Computed values

BeGeSi29N40 (Pm) by r²SCAN -> density 3.31 g/cm³, energy above competing phases 41 meV/atom, cohesive energy 5.93 eV/atom
ScPt3 (P63/mmc) by r²SCAN -> shear modulus 94 GPa, Young's modulus 246 GPa
SiTeS (Pnnn) by G0W0 with spin-orbit coupling -> computed band gap 2.27 eV
LaInSbN (R3m) by r²SCAN -> formation energy -0.89 eV/atom
Ga3Se2S (Cmcm) by r2SCAN+rVV10 -> density 4.68 g/cm³, energy above competing phases 2 meV/atom, cohesive energy 3.64 eV/atom
PtSbP (P213), (110) surface by r²SCAN -> surface energy 1.35 J/m2
CH3NH3TlGe2Cl5F (P1) by r2SCAN+rVV10 -> magnetic moment 0.00 μB/atom
carbon subsulfide (101) surface (Cmce) by r2SCAN+rVV10 -> surface energy 0.12 J/m2
Ti2Re3Al (P63/mmc) by r²SCAN -> formation energy -0.37 eV/atom
Ca7LaCr7SiO32 (I222) by r2SCAN+U -> bulk modulus 82 GPa
VW8O25 (P21/m) by r²SCAN -> formation energy -2.32 eV/atom
titanyl sulfate (P4/n) by r2SCAN+U+rVV10 -> density 3.44 g/cm³, energy above competing phases 32 meV/atom [experiment: TiO(SO4) (orthorhombic, Pmn21): density 2.96 g/cm³]
CaCeAlSiO6 (R3) by r2SCAN+U -> formation energy -3.45 eV/atom
CoSc9Al2Ta3Nb9O48 (P1), element: O by r²SCAN -> energy of a vacancy of O in a face 4.05 eV
MgPd2Pb (I4/mmm) by r²SCAN -> formation energy -0.46 eV/atom
CdGeN2 (Pna21) by r²SCAN -> volume 13.1 Å³/atom